Calculated properties

Cd5S2Se2Te [No. 1] by r2SCAN => lattice constant a 4.326 Å, lattice constant b 6.085 Å, lattice constant c 11.46 Å
InNa3P2O8 [No. 12], Si replacing P (Si_P), 1 in 8 by HSE06 => lattice constant a 8.717 Å, lattice constant b 5.502 Å, lattice constant c 7.036 Å, mean distance from the doped site to its 4 nearest neighbours 1.627 Å, change in volume per atom 0.675 %